[DFT (PBEsol)] rhombohedral AgAu₃Sc₄O₈ (silver gold scandium oxide) [R3̄m]: bulk modulus B = 146 GPa
[r2SCAN+U] monoclinic LiNi₈Ga₃O₁₆ (lithium nickel gallium oxide) [C2]: bulk modulus B = 177 GPa
[r2SCAN+rVV10] Cr2TiO8 [C2/m]: bulk modulus B = 33 GPa
[r2SCAN meta-GGA] Co2Si3P [Pn-3m]: bulk modulus B = 175 GPa
[r2SCAN meta-GGA] SrB2Se4 [Cccm]: bulk modulus B = 40 GPa
[r2SCAN+rVV10] tetragonal ThZnSbN [P4/nmm]: bulk modulus B = 79 GPa
[r2SCAN meta-GGA] MnFeOs2 [Cmcm]: bulk modulus B = 231 GPa
[r2SCAN meta-GGA] trigonal Ba₄Ta₂O₉ (barium tantalum oxide) [P321]: bulk modulus B = 81 GPa